Simulation summary

Within PBEsol ΔSCF on r2SCAN+rVV10 geometries, a C atom (bonded to H and 2 C, and to Mo of the surface; one of 2 alike) of intact adsorbed CpH on adsorbate-free Mo (110) facet (adsorbate coverage of 0.89 per nm²) (remark: not checked against measurements) is found to have a core-level C 1s binding-energy shift (relative to C bonded to H and 2 C in gaseous CpH, C-C 1.35 to 1.46 Å, after adding the adsorbate-free surface's work function) of -1.14 eV.